First-principles data

tetragonal Pt2GaI7 in I41 by r2SCAN+D4 => magnetization M 0.00 μ_B/atom